Task: estimate the r2SCAN meta-GGA result for a Zn atom (bonded to 4 O; 3.92 Å from the defect) at an O vacancy (charge 0; the missing O was bonded to 1 In and 3 Ga; nearest metals Ga at 1.8 Å, Ga at 2.3 Å, Ga at 2.3 Å, In at 2.4 Å and Ga at 3.6 Å) in amorphous InGaZnO4 (remark: such values missed their lab check; a learned potential made the glass; it may ionize in a larger cell).
Answer: C_Q(⁶⁷Zn) 45.3 MHz and quadrupole asymmetry parameter η 0.30